Calculated properties

MgCd3Zn3Se7 (R3m), +1.5% biaxial strain in the (0001) plane / PET-OMat-S (machine-learned potential) / mean atomic volume 27.3 Å³/atom